NiRh2Cs2S4 (No. 8) by PET-OMat-S (machine-learned potential) -> S-wave velocity of the polycrystalline material 1.110 km s⁻¹, Debye temperature (elastic) 125.8 K
SnAlCuSc (No. 47) by DFT-PBEsol -> S-wave velocity of the polycrystalline material 3.095 km s⁻¹, Debye temperature (elastic) 394.4 K
VNa2S2F (No. 12) by DFT-PBEsol -> S-wave velocity of the polycrystalline material 3.284 km s⁻¹, Debye temperature (elastic) 434.1 K
K3NaAg2SbBi (No. 44) by PET-OMat-S (machine-learned potential) -> S-wave velocity of the polycrystalline material 1.471 km s⁻¹, Debye temperature (elastic) 150.0 K
PbSiOSe2 (No. 19) by DFT (r2SCAN) -> S-wave velocity of the polycrystalline material 1.705 km s⁻¹, Debye temperature (elastic) 193.7 K
SnAlLiSc (No. 47) by DFT-PBEsol -> S-wave velocity of the polycrystalline material 3.472 km s⁻¹, Debye temperature (elastic) 429.9 K
silver aluminum telluride (AgAlTe2) (No. 33) by DFT-PBEsol -> S-wave velocity of the polycrystalline material 1.780 km s⁻¹, Debye temperature (elastic) 191.8 K
HfPbRb2Se4 (No. 10) by DFT (r2SCAN) -> S-wave velocity of the polycrystalline material 1.968 km s⁻¹, Debye temperature (elastic) 208.2 K
CdSbTe2Cl (C2/m) by HSE12 -> S-wave velocity of the polycrystalline material 1.459 km s⁻¹, Debye temperature (elastic) 151.8 K
Ni3Co (No. 129) by DFT-PBEsol -> S-wave velocity of the polycrystalline material 3.453 km s⁻¹, Debye temperature (elastic) 526.0 K
ordered CdS0.25Se0.75 (No. 25) by hybrid DFT (HSE06) -> S-wave velocity of the polycrystalline material 1.792 km s⁻¹, Debye temperature (elastic) 197.5 K
CsRbCd2SbAs (Amm2) by PET-OMAD-S (machine-learned potential) -> S-wave velocity of the polycrystalline material 1.456 km s⁻¹, Debye temperature (elastic) 151.5 K
ordered Cd0.25Zn0.75S0.5Se0.5 (No. 25) by DFT (r2SCAN) -> S-wave velocity of the polycrystalline material 2.338 km s⁻¹, Debye temperature (elastic) 276.4 K
GaB2NP2 (P3m1) by SOGGA -> S-wave velocity of the polycrystalline material 5.738 km s⁻¹, Debye temperature (elastic) 832.7 K
Zn2HgBeS3Se (No. 8) by DFT-PBEsol -> S-wave velocity of the polycrystalline material 2.267 km s⁻¹, Debye temperature (elastic) 278.6 K
CoMoNbTi (No. 44) by DFT (r2SCAN) -> S-wave velocity of the polycrystalline material 2.784 km s⁻¹, Debye temperature (elastic) 378.2 K
Au7PdCu (No. 162) by PET-OMAD-S (machine-learned potential) -> S-wave velocity of the polycrystalline material 1.261 km s⁻¹, Debye temperature (elastic) 168.7 K
CuSrO6I (No. 162) by MACE-MPA-0 (machine-learned potential) -> S-wave velocity of the polycrystalline material 1.814 km s⁻¹, Debye temperature (elastic) 245.3 K
FeScC2 (No. 129) by DFT-PBEsol -> S-wave velocity of the polycrystalline material 4.303 km s⁻¹, Debye temperature (elastic) 666.4 K
MoNb2Al (No. 71) by DFT-PBEsol -> S-wave velocity of the polycrystalline material 2.875 km s⁻¹, Debye temperature (elastic) 377.7 K
Mn4Sb2AsP (P-3m1) by DFT-PBEsol -> S-wave velocity of the polycrystalline material 2.056 km s⁻¹, Debye temperature (elastic) 276.8 K
Al3Rh4Mg (No. 139) by PET-MAD-S 1.6 (machine-learned potential) -> S-wave velocity of the polycrystalline material 3.723 km s⁻¹, Debye temperature (elastic) 515.7 K
Ni5Fe2Cr (No. 139) by DFT (r2SCAN) (remark: doubtful: it relaxed to a cell whose proportions differ from the given one's by over 8%) -> S-wave velocity of the polycrystalline material 3.129 km s⁻¹, Debye temperature (elastic) 462.1 K
Al2MgSe4 (No. 40) by MACE-MPA-0 (machine-learned potential) -> S-wave velocity of the polycrystalline material 2.342 km s⁻¹, Debye temperature (elastic) 261.3 K